| Crystal | Space group | Functional | Result |
|---|---|---|---|
| ordered YNi2Ga1.5Al0.5 | P-4m2, no. 115 | DFT-r2SCAN | formation energy from the elements -0.61 eV/atom |
| As2TiZr2 | P4/mbm, no. 127 | DFT-r2SCAN | 11 component of the elastic stiffness tensor in Voigt notation 211 GPa; 12 component of the elastic stiffness tensor in Voigt notation 80.9 GPa; 13 component of the elastic stiffness tensor in Voigt notation 102 GPa; 33 component of the elastic stiffness tensor in Voigt notation 221 GPa; 44 component of the elastic stiffness tensor in Voigt notation 86.3 GPa; 66 component of the elastic stiffness tensor in Voigt notation 84.2 GPa |
| AuLaSrTe3 | Cmcm, no. 63 | r²SCAN+rVV10 | electron DOS effective mass 1.1 m0; 300 K effective density of conduction-band states NC 2.7e+19 cm⁻³; energy separation to the next conduction band 0.00 eV; valence-band hole effective mass 0.62 m0; valence band DOS mass 0.76 m0; effective DOS Nv (T = 300 K) 1.7e+19 cm⁻³ |
| IrScZn2 | I4/mmm, no. 139 | DFT-r2SCAN | volume per atom 15.1 Å³/atom |